* cubic AlAsCl8 (space group F-43m, No. 216): r²SCAN+D4 calculated band gap 0.91 eV